First-principles data

We ran r2SCAN meta-GGA on trigonal LaN3Sc2 [P-3m1] and found that its bulk modulus is 170 GPa.